Calculated properties

| Formula | Method | Result |
|---|---|---|
| Si₀.₅Ge₀.₅ contacted by amorphous Ti₀.₅₀(Si,Ge)0.50 (wide sample 6) with Sb in place of Ge at site 6 of plane 4 (neighboring atoms: 2 Ge, 2 Si) | PET-MAD (a learned potential, unrelaxed) | segregation energy with respect to a bulk site -0.152 eV |
| a (10-13) grain boundary in Ru | LDA (VASP, on a learned potential's structure, mesh ang: 32) | grain boundary formation energy 0.872 J/m2 |
| O/V/Mo/V(110) at +2% strain | the mean of r2SCAN and BEEF-vdW | adsorption energy of atomic oxygen at 1/4 monolayer coverage -5.31 eV; oxygen adsorption energy for the coverage step from 1/4 to 1/2 ML -4.71 eV; differential adsorption energy of oxygen on going from 1/2 to 1 monolayer -3.76 eV; Δφ(θ = 1/4 ML) -0.01 eV; ω⊥ of adsorbed O at θ = 1/4 ML 499 cm^-1; layer inversion energy for the two outermost layers under adsorbed oxygen 0.55 eV per atom |
| O* on the Pt(111)-supported Mo monolayer with +2.4% applied strain | PET-MAD (a learned potential) | adsorption energy of atomic oxygen at 1/4 monolayer coverage -5.53 eV; oxygen adsorption energy for the coverage step from 1/4 to 1/2 ML -5.58 eV; differential adsorption energy of oxygen on going from 1/2 to 1 monolayer -4.81 eV; ω⊥ of adsorbed O at θ = 1/4 ML 485 cm^-1 |
| Si migration along the Si⁰-Si²⁺-O path at the Si(110)/SiO₂ interface (model D, entry 25, Si-Si bond length 2.35 Å, Si-O-Si bond angle 134°) | HSE06 | form. energy w.r.t. the atom in c-Si 2.59 eV; site energy difference (final site minus initial site) 0.952 eV; migration energy 1.23 eV |
| a Σ3 twist (110) grain boundary in Mo with C in hole 1 | r2SCAN | per-defect segregation energy -0.596 eV; grain boundary formation energy 0.247 J/m2; excess volume 0.247 Å; area-specific resistance (ASR) 1.347 fΩ m² |
| interstitial Al in the amorphous film of an a-Mo₀.₃₃Si₀.₆₇/Si contact (site 2, 1 Mo and 5 Si neighbors, sample 3) | a tunnelling model on HSE06 + SOC | log₁₀ of contact resistivity ρc in Ω-cm² -8.96 |
| (101̄1) grain boundary in ruthenium with carbon occupying interstitial position 1 | r2SCAN (our DFT code, on a learned potential's structure, coarse mesh) | per-defect segregation energy -0.525 eV |
| O-doped Ru (101̄2) grain boundary (dopant at interstitial position 2, cell enlarged 2-fold) | PET-MAD (a learned potential) | per-defect segregation energy -1.23 eV; grain boundary formation energy 0.163 J/m2; excess volume 0.281 Å |
| O hopping along Si⁴⁺-CH2(for O)-Si⁴⁺ in amorphous SiO2 with an oxygen vacancy (across 37: Si-O-Si 147°) | PET-MAD (a learned potential) | site energy difference (final site minus initial site) -0.172 eV; migration energy 2.39 eV |
| H₃Si–OH bond insertion by GaH | CCSD(T) (PySCF, jul-cc-pV(D+d)Z) | prereactive complex binding energy 16.62 kJ mol⁻¹; insertion barrier height 62.26 kJ mol⁻¹; energy of reaction -65.66 kJ mol⁻¹ |
| In impurity occupying Si site 4 in atomic plane 2 of an amorphous Ni₀.₅₀(Si,Ge)0.50 contact to Si₀.₅Ge₀.₅ (sample 4, neighbouring atoms: 1 Ni, 2 Ge and 2 Si) | HSE06 + SOC | segregation energy with respect to a bulk site -1.01 eV; ΦBn shift 0.054 eV |
| Ga_Ge at the a-Ti₀.₃₃(Si,Ge)0.67/Si₀.₅Ge₀.₅ contact (plane 5, site 3, 1 Ge + 3 Si neighbours, sample 4) | r2SCAN (VASP, relaxed) | segregation energy with respect to a bulk site -0.283 eV; ΦBn shift 0.949 eV; dopant-induced volume change 0.202 Å^3 |
| B_i in the a-Ti₀.₅₀(Si,Ge)0.50 layer of a contact to Si₀.₅Ge₀.₅ (site 3, coordination 3 Ti + 4 Ge + 1 Si, sample 16) | a tunnelling model on HSE06 (our DFT code, unrelaxed) | log₁₀ of contact resistivity ρc in Ω-cm² -8.97 |
| N migration along Si⁴⁺-O-Si⁴⁺ in amorphous SiO₂ (model A, across site 1, Si-O-Si angle 119°) | r2SCAN (VASP, relaxed, cutoff ev: 600, force limit: 0.02) | site energy difference (final site minus initial site) 0.0506 eV; migration energy 0.838 eV |
| O hopping along Si³⁺-Si³⁺-O at a Si(001)/SiO2 interface, model B (entry 50: Si-Si 2.26 Å, Si-O-Si 151°) | PET-MAD (a learned potential) | site energy difference (final site minus initial site) 6.18 eV; migration energy 6.73 eV |